DFT results

| Compound | System | Functional | Remark | Final-state contribution to the Zn 2p3/2 core-level shift relative to the substrate peak [eV] |
|---|---|---|---|---|
| hydroxylated wurtzite ZnO(0001), with 5.6 bridging OH per nm² | surface Zn atom (bonded to 4 O, and to Cl of the adsorbate; 1.2 Å below the adsorbate-free surface's top heavy atom) beside reacted BCl3 (split into BCl (on O) and 2 × Cl (on Zn)), coverage 0.92 per nm² | r2SCAN ΔSCF on r2SCAN+rVV10 geometries | its lab check passed, but had no case like this; the slab has an unscreened polarization field; other products may be lower | 0.27 |